NiMnTeS (space group R3m) was studied in r²SCAN+rVV10 (remark: without LO-TO splitting), where its top zone-centre optical mode equals 336 cm^-1.

Within r2SCAN meta-GGA, AgBa2O6Ta (space group Fm-3m, No. 225) (remark: without LO-TO splitting) is found to have a top zone-centre optical mode of 772 cm^-1.

N6Sr (space group Fddd, No. 70) was studied in r2SCAN meta-GGA (remark: without LO-TO splitting), where its top zone-centre optical mode equals 2182 cm^-1.

Within r2SCAN meta-GGA, AsBaO3 (space group P1, No. 1) (remark: without LO-TO splitting) is found to have a top zone-centre optical mode of 864 cm^-1.